Within N12, Ru2RhAl4 (R-3m) (remark: doubtful: the cell isn't fully relaxed) is found to have a mean atomic volume of 14.4 Å³/atom.